First-principles data

Within r2SCAN meta-GGA, HfSi2C3 (P3m1) is found to have an E_form of -0.2 eV per atom.
KBiIn2I5Cl (P1) was studied in DFT (PBEsol) (remark: without LO-TO splitting), where its highest phonon wavenumber at q = 0 (without LO–TO splitting) equals 185 1/cm.
CaAg2SiSe4 (I-42m) was studied in HSE06 hybrid DFT, where its E_form equals -0.8 eV per atom.
Sc2GaAlN4 (C2/m) (at a pressure of 8 GPa) was studied in r2SCAN meta-GGA, where its atomic volume equals 10 A^3/atom.
Within DFT (PBEsol), BaSrZn2SiAl (P3m1) (remark: without LO-TO splitting) is found to have a highest phonon wavenumber at q = 0 (without LO–TO splitting) of 267 1/cm.
Ga3Al4N7 (R3m) was studied in DFT (PBEsol), where its E_form equals -1.1 eV per atom.
TiMoInC (P63mc) was studied in r2SCAN meta-GGA, where its atomic volume equals 15 A^3/atom.
Within HSE06 hybrid DFT, Lu3InGaN5 (Imm2) is found to have a crystallographic density Dx of 10.36 g/cc, an average nearest-neighbor distance of 2.265 Å, a unit cell dimension a of 3.278 Å, a b lattice parameter of 4.719 Å, a c-axis lattice parameter of 16.16 Å and a mean bond length at the Lu site for 6-fold coordination of 2.347 Å.
Within optB88-vdW, Al2Se5 (C2/m) (-3% [010] uniaxial strain) is found to have an energy relative to the unstrained structure of 6.442 meV/atom and an applied uniaxial stress (σ > 0 for tension) of -2.702 GPa.
Y2O2Te (I4/mmm) was studied in DFT (PBEsol), where its lowest zone-center optical phonon frequency (negative if imaginary) equals 72.34 1/cm, its mean phonon thermal conductivity κph at a temperature of 300 K equals 4.309 W/(m K), its 300 K lattice thermal conductivity (LTC) transverse to the c axis equals 5.856 W/(m K) and its mean phonon thermal conductivity κph at 300 K, excluding phonon-isotope scattering equals 4.333 W/(m K).
Within r2SCAN meta-GGA, ReAlSn (I4mm) is found to have an E_form of 0.0 eV per atom.
Gd2MnFe2 (Immm) was studied in MACE-MPA-0 (machine-learned potential) (remark: doubtful: it relaxed to a cell whose proportions differ from the given one's by over 8%), where its atomic volume equals 19 A^3/atom.